BaScSe2F [P4/mmm] was studied in r²SCAN0+SOC, where its calculated energy gap equals 2.68 eV. Within HISS+SOC, Ga$_3$AlP$_3$Sb [R3m] is found to have a calculated energy gap of 0.79 eV. Within M06-SX, La$_2$PbSnO$_6$ [R$\bar{3}$] is found to have a calculated energy gap of 3.59 eV. PbCdSSe [P3m1] (fixed PbHgSSe cell) was studied in LDA, where its calculated energy gap equals 1.10 eV.